[scalar-relativistic ωB97M-V] isolated Ne⁰–Kr⁰ atom pair, lowest potential curve found, separated-atom asymptote set to zero (remark: the same calculation in r2SCAN missed its lab check on noble gases' repulsion below 80 eV): E_int at R = 1 Å = 64.78 eV, E_int at R = 1.1 Å = 44.43 eV, E_int at R = 1.2 Å = 31.76 eV, E_int at R = 1.3 Å = 23.25 eV, E_int at R = 1.4 Å = 17.08 eV, E_int at R = 1.5 Å = 12.43 eV
[r2SCAN+rVV10] bare Si(100) in the p(2×2) buckled-dimer reconstruction, C atom (in C4H13N2Si; bonded to 3 H and N; C-N 1.49 Å; one of 3 alike) of reacted SiH(NMe2)3 (split into C4H13N2Si (on Si) and C2H6N (on Si)), coverage 0.85 × 10¹⁴ cm⁻² (remark: other products may be lower): carbon–hydrogen bond length = 1.09 angstrom, perpendicular height above the outermost heavy atom of the adsorbate-free substrate = 2.4 angstrom
[harmonic transition-state theory on RPBE//rev-vdW-DF2] step in which adsorbed TiNF₂ and adsorbed H react to give adsorbed TiNF and adsorbed HF on N/Ti-terminated TiN(100) (remark: freeing the products takes more than this barrier; a reactant or product has no intact minimum): base-10 logarithm of the per-site forward rate constant in s⁻¹ at 200 °C and unit coverages = -8.8, base-10 logarithm of the per-site forward rate constant in s⁻¹ at 300 °C and unit coverages = -4.9, base-10 logarithm of the per-site forward rate constant in s⁻¹ at 400 °C and unit coverages = -2.1
[CCSD(T)//PBE0-D3(BJ)] the gas-phase reaction Si3H8 + NH3 → SiH(SiH3)2(NH2) + H2: ΔH(298 K) of reaction = -21.8 kJ/mol